| Crystal | Symmetry | Method | Calculated direct gap Eg^dir [eV] |
|---|---|---|---|
| CaCoFeF₆ | P4₂nm | HSE06 | 4.08 |